Simulation summary

According to r2SCAN and HSE06, Y13Gd3O24 (C2) has an elastic constant (C46) of -0.1 GPa.
At the r2SCAN+SOC level, holes in the valence band of Zn2MgS3 (Imm2) shows a Seebeck coefficient at 300 K (doping 1e+18 per cm³) of 611 μV/K, a Seebeck coefficient at 300 K (doping 1e+19 per cm³) of 414 μV/K, a Seebeck coefficient at 300 K (doping 1e+20 per cm³) of 230 μV/K and a Seebeck coefficient at 300 K (doping 1e+21 per cm³) of 84 μV/K.
At the r²SCAN level, KY(TeO3)2 (Pnma) shows an electron Frohlich coupling of 4.76, an electron polaron binding of 218 meV, an electron polaron mass of 6.3 m_e, a hole Frohlich coupling of 5.12, a hole polaron binding of 237 meV and a mean longitudinal polar phonon of 43 meV.
According to HSE06+SOC, holes in the valence band of Pt4SrAs6 (C2/c) has a highest power factor over relaxation time (300 K) of 15 ×10¹⁰ W/(m K² s), a highest power factor over relaxation time (600 K) of 34 ×10¹⁰ W/(m K² s) and a highest power factor over relaxation time (900 K) of 45 ×10¹⁰ W/(m K² s).
At the HSE06+SOC level, TlBiTe2 (R-3m) shows a undoped Seebeck coefficient with scattering by density of states (300 K) of -17 μV/K, a undoped Seebeck coefficient with scattering by density of states (600 K) of -18 μV/K and a undoped Seebeck coefficient with scattering by density of states (900 K) of -23 μV/K.
At the r²SCAN level, SiPN3 (Cc) shows an elastic constant (C44) of 75.1 GPa, an elastic constant (C55) of 151 GPa, an elastic constant (C66) of 88.8 GPa, an elastic constant (C15) of -2.8 GPa, an elastic constant (C25) of -2.6 GPa and an elastic constant (C35) of 1.0 GPa.
At the r²SCAN level, LiZn(SO4)F (Pnma) shows a highest phonon frequency of 1248 cm-1, a highest longitudinal phonon frequency at gamma of 1248 cm-1, a mean phonon frequency of 443 cm-1, a Debye temperature of the mean phonon frequency of 849 K, a widest phonon gap of 353 cm-1 and a zero point energy of 82.3 meV/atom.
At the HSE06+SOC level, RuTaSb (F-43m) shows a undoped Seebeck coefficient with scattering by density of states (600 K) of -920 μV/K and a undoped Seebeck coefficient with scattering by density of states (900 K) of -634 μV/K.
According to HSE06+SOC, mobile electrons in stannous oxide (Pmn2_1) has a Seebeck coefficient at 600 K (doping 1e+18 per cm³) of -494 μV/K, a Seebeck coefficient at 600 K (doping 1e+19 per cm³) of -301 μV/K, a Seebeck coefficient at 600 K (doping 1e+20 per cm³) of -149 μV/K and a Seebeck coefficient at 600 K (doping 1e+21 per cm³) of -74 μV/K.
At the HSE06+SOC level, holes in LaZn2PN4 (I-42m) shows a Seebeck coefficient at 300 K (doping 1e+18 per cm³) of 531 μV/K, a Seebeck coefficient at 300 K (doping 1e+19 per cm³) of 335 μV/K, a Seebeck coefficient at 300 K (doping 1e+20 per cm³) of 166 μV/K and a Seebeck coefficient at 300 K (doping 1e+21 per cm³) of 105 μV/K.
According to r2SCAN+SOC, holes in YAs3O9 (Cc) (remark: The holes are so heavy that they may hop rather than move in bands, which the calculation assumes) has a highest power factor over relaxation time (300 K) of 6.2 ×10¹⁰ W/(m K² s), a highest power factor over relaxation time (600 K) of 5.7 ×10¹⁰ W/(m K² s) and a highest power factor over relaxation time (900 K) of 5.2 ×10¹⁰ W/(m K² s).
At the r²SCAN level, HgAg2SiSe2S2 (Fmm2) (remark: signs depend on the cell's orientation) shows a piezoelectric strain coefficient (d15) of -24.1 pC/N, a piezoelectric strain coefficient (d24) of 17.5 pC/N, a piezoelectric strain coefficient (d31) of 1.7 pC/N, a piezoelectric strain coefficient (d32) of 3.7 pC/N and a piezoelectric strain coefficient (d33) of -3.2 pC/N.
At the r²SCAN level, HfTi2Pd4Sb4 (I-42m) (remark: signs depend on the cell's orientation) shows a piezoelectric strain coefficient (d14) of -1.8 pC/N and a piezoelectric strain coefficient (d36) of -0.9 pC/N.
According to HSE06+SOC, mobile electrons in omeiite (OsAs2) has a Seebeck coefficient at 300 K (doping 1e+18 per cm³) of -530 μV/K, a Seebeck coefficient at 300 K (doping 1e+19 per cm³) of -334 μV/K, a Seebeck coefficient at 300 K (doping 1e+20 per cm³) of -154 μV/K and a Seebeck coefficient at 300 K (doping 1e+21 per cm³) of -62 μV/K.
According to HSE06+SOC, electrons in 2H-WSe2 (P63/mmc) has a Seebeck coefficient at 600 K (doping 1e+18 per cm³) of -651 μV/K, a Seebeck coefficient at 600 K (doping 1e+19 per cm³) of -454 μV/K, a Seebeck coefficient at 600 K (doping 1e+20 per cm³) of -261 μV/K and a Seebeck coefficient at 600 K (doping 1e+21 per cm³) of -108 μV/K.
At the HSE06+SOC level, AgGaTe2 (P-4m2) shows a undoped conductivity over relaxation time (a, 300 K) of 0.0014 ×10¹⁸ per Ω m s, a undoped conductivity over relaxation time (a, 600 K) of 0.089 ×10¹⁸ per Ω m s, a undoped conductivity over relaxation time (a, 900 K) of 0.52 ×10¹⁸ per Ω m s, a undoped conductivity over relaxation time (c, 300 K) of 0.00084 ×10¹⁸ per Ω m s, a undoped conductivity over relaxation time (c, 600 K) of 0.064 ×10¹⁸ per Ω m s and a undoped conductivity over relaxation time (c, 900 K) of 0.40 ×10¹⁸ per Ω m s.
According to r²SCAN, ordered SrSnAs0.5P0.5 (P4mm) has a plasma energy of 4.0 eV, a root mean square Fermi speed of 0.80 ×10⁶ m/s, a states of both spins at Fermi level of 0.29 per eV per atom, an electron phonon coupling lambda of 0.63, a transport electron phonon coupling of 0.76 and a phonon energy below which half of the transport coupling lies of 7.6 meV.
According to r²SCAN, ordered Ba0.5Sr1.5Ge (Pmc2_1) has an electron Frohlich coupling of 0.510, an electron polaron binding of 8.2 meV, an electron polaron mass of 0.21 m_e, a hole Frohlich coupling of 0.684, a hole polaron binding of 11 meV and a hole polaron mass of 0.31 m_e.
According to HSE06+SOC, holes in the valence band of benitoite-type TiBaSi3O9 has a Seebeck coefficient at 600 K (doping 1e+18 per cm³) of 760 μV/K, a Seebeck coefficient at 600 K (doping 1e+19 per cm³) of 562 μV/K, a Seebeck coefficient at 600 K (doping 1e+20 per cm³) of 364 μV/K and a Seebeck coefficient at 600 K (doping 1e+21 per cm³) of 171 μV/K.
According to r²SCAN, CuYF6 (R-3) (T = 300 K) has a frequency below which heat is carried (50%) of 38 cm-1 and a frequency below which heat is carried (90%) of 186 cm-1.
According to r2SCAN+SOC, holes in the valence band of CaS3O10 (P2_1/c) (remark: The holes are so heavy that they may hop rather than move in bands, which the calculation assumes) has a Seebeck coefficient at 600 K (doping 1e+18 per cm³) of 758 μV/K, a Seebeck coefficient at 600 K (doping 1e+19 per cm³) of 560 μV/K, a Seebeck coefficient at 600 K (doping 1e+20 per cm³) of 361 μV/K and a Seebeck coefficient at 600 K (doping 1e+21 per cm³) of 159 μV/K.
According to HSE06+SOC, Al3Ru4B2 (P4/mmm) has a undoped Seebeck coefficient (a, 300 K) of -2 μV/K, a undoped Seebeck coefficient (a, 600 K) of 0 μV/K, a undoped Seebeck coefficient (a, 900 K) of 4 μV/K, a undoped Seebeck coefficient (c, 300 K) of -1 μV/K, a undoped Seebeck coefficient (c, 600 K) of -1 μV/K and a undoped Seebeck coefficient (c, 900 K) of 0 μV/K.
At the r²SCAN level, Fe2BaSe4 (I4/m) shows a volume of 26.1 Å³/atom.
At the r²SCAN level, Ga2Sr3O6 (I4/mmm) shows an isochoric specific heat at 298 K of 0.457 J/(g K).